Simulation summary

ωB97X-D3(BJ) predicts that the transition state of the gas-phase oxidative addition RhCl(CO) + SiHCl3 → RhH(SiCl3)Cl(CO) (triplet path, step 2 of 2) has a magnitude of ν_imag of 370 cm^-1, a Hirshfeld charge of the first reactant fragment of 0.09 e and a Nα − Nβ on the first reactant fragment of 1.58. r²SCAN on HSE06 geometries predicts that C at the O position (C_O) in rutile tin dioxide (charge +3, spin 1/2, about C1 symmetry, nucleus: O with 1 C at 1.37 Å and 2 Sn at 2.12 to 2.17 Å, 1.37 Å from the atom with the most spin) (remark: this charge is never the stable one; a lower, rearranged state exists; in a test radical the isotropic part was over 25% off the all-electron value) has a ¹⁷O Fermi contact term of -29.2 MHz and an A_dip(¹⁷O) (A∥ = A_iso + 2A_dip) of -26.9 MHz. r²SCAN-D4//ωB97X-D3(BJ) predicts that the gas-phase protolysis Ru(dmpd)2 + N2H4 → Ru(NH2NH)(dmpd) + Hdmpd (Hdmpd: 2,4-dimethyl-1,3-pentadiene, dmpd: 2,4-dimethylpentadienyl) (remark: the same calculation in ωB97M-V missed its lab check on activation energies; the saddle lies below the separated products) has an activation enthalpy at 298 K relative to the separated reactants on the singlet surface of 23.2 kJ/mol. PBEsol gives Ni diffusion along the Σ11 symmetric tilt grain boundary of fcc Rh with boundary plane (113) and tilt axis [1-10] (remark: the same calculation in r2SCAN missed its lab check) an energy of the segregated solute minus that at its most stable site in bulk Rh of -0.10 eV. HSE06 predicts that N on O's site with added H near the interface of amorphous HfO2 on amorphous In2O3 (0.6 Å into the amorphous In2O3 from interface 1) (remark: one site in one model; not checked against measurements) has a dissociation energy for release of a free H atom, defect charge q = 0 in both initial and final states of 4.59 eV. optB88-vdW//rev-vdW-DF2 gives Ir(Me-amd)(CO)2 adsorbed on Ir(111) precovered with 5.0 C2H5 per nm² (1.61 nm² cell, Me-amd: N,N'-dimethylacetamidinate) (remark: the same calculation in rev-vdW-DF2 missed its lab check on clean surfaces) an E_ads (negative if bound) of -1.30 eV and a ΔΔE_ads vs. clean surface (positive = weaker binding) of 2.06 eV. r²SCAN on HSE06 geometries predicts that F at the N position neighboring Li at the Ga position (F_N–Li_Ga) in wurtzite gallium nitride (charge +1, spin 1/2, about Cs symmetry, nucleus: N with 4 Ga at 1.94 to 1.95 Å, 3.0 Å from the atom with the most spin) has a ¹⁴N NQCC of 0.43 MHz and a net spin within the atom's Voronoi cell of 0.055 electrons. HISS predicts that Zn at the In position (Zn_In) in c-indium oxide (on the In site with 6 O neighbours at a mean 2.19 Å, net spin 2 μB at charge +1 and 1 μB at charge 0) (remark: the same atoms are lower as another defect; the carrier changes its orbital on the way; the host also self-traps holes; from an extrapolated curve; such barriers missed their lab check, and real ones can be far lower) has a hole capture barrier Eb (classical, CCD, initial charge state q = 0) of 0.01 eV. rev-vdW-DF2 gives the band of the antisymmetric B-O stretch of OH bonded to B (one mode per cell) at the reacting site before the step B-O-H* + HfCl4 → B-O-HfCl3* + HCl (earlier: BCl3 binds at O-H and loses Cl as HCl, then H2O replaces the grafted group's Cl with OH, releasing HCl (twice)) on α-cristobalite SiO2(101) with 4.9 single silanols per nm² (1.6 nm² cell) a mean length of the bonds involved in the stretch of 1.380 Å. DD-RSH-CAM gives Bi at the S position (Bi_S) in zinc-blende ZnS (remark: this method missed its lab check on levels) a photoluminescence linewidth at 300 K for recombination of a valence-band hole with the defect in charge state -1 of 0.37 eV. harmonic transition-state theory on optB88-vdW//rev-vdW-DF2 gives the reaction Pt(Cp)* → Pt(cyclo[CCHCHCHCH])* + H* on Pt(111) (remark: the same calculation in rev-vdW-DF2 missed its lab check on barriers; the barrier may be too low, as DFT didn't follow the whole path) a log10 k_fwd (s⁻¹) at 200 °C of 5.3, a log10 k_fwd (s⁻¹) at 300 °C of 6.4 and a log10 k_fwd (s⁻¹) at 400 °C of 7.2. HSE06 predicts that As on the Ga site neighboring Cu at the Ga position (As_Ga–Cu_Ga) in zinc-blende gallium arsenide [F-43m] (in its lowest form at each charge) has a relaxation volume in charge state 0 of -1.8 Å3, a dE_f/dε for biaxial strain in the (001) plane, tension positive, q = 0 of 9 meV/%, a rate of change of the formation energy with uniaxial-stress tensile strain along [110], q = 0, lowest value over orientations of 4 meV/% and a dE_f/dε for uniaxial stress ∥ [110] (ε > 0 in tension, q = 0, max. over orientations) of 5 meV/%. r²SCAN molecular dynamics gives the recoil ejection of Mo from the surface of initially bare Mo(100), then modified (added S: 7.6 per nm²) (kick along the outward normal to the Mo atom, which has 9 Mo-Mo and 4 Mo-S bonds to the surface and lies 1.25 Å below the highest atom, 0.79 nm² cell at 0 K) (remark: this method missed its lab check on differences between elements' cohesive energies; it probably has to squeeze past another atom; from the kinematics of one elastic head-on hit from behind, so not a sputtering threshold) a minimum He projectile energy E_min for the threshold recoil of 53.4 eV, a minimum Ne projectile energy E_min for the threshold recoil of 14.3 eV, a minimum Ar projectile energy E_min for the threshold recoil of 9.89 eV, a minimum Kr projectile energy E_min for the threshold recoil of 8.25 eV, a minimum Xe projectile energy E_min for the threshold recoil of 8.42 eV and a threshold electron energy for knock-on ejection of 282 keV. r²SCAN+rVV10 on rev-vdW-DF2 geometries gives an ordered monolayer of the phosphonic acid C4H11O3P (R-PO(OH)2 → RPO3H* + H*, R = butyl, H* on a surface anion) on bare tetragonal SrTiO3(001), TiO2-ended (remark: this kind of calculation missed its lab check; at one density or more, a proton has passed between the heads, so the equation gives their average form) an optimal packing density among 2.2, 3.3 and 4.95 (lowest energy per molecule) of 3.30 molecules/nm². RPBE ΔSCF on r²SCAN+rVV10 geometries gives a surface Al atom (bonded to 6 Ni and 4 Al, and to O of the adsorbate; 0.1 Å above the adsorbate-free surface's top heavy atom) beside intact adsorbed phenol on NiAl(110) (clean surface) (coverage 1.08 per nm²) (remark: its lab check passed, but had no case like this; its calibration, in a metal, may not carry over) an Al 2p3/2 binding energy (referenced to the Fermi level, calibrated to one measured line) of 72.78 eV. rev-vdW-DF2 gives Zr(C2H4)F3 at Al-terminated ZrAl3(110) (D0₂₃ phase) a Zr–H bond length in the adsorbate of 2.25 Å and a maximum Zr-F bond length within the adsorbate of 2.14 Å.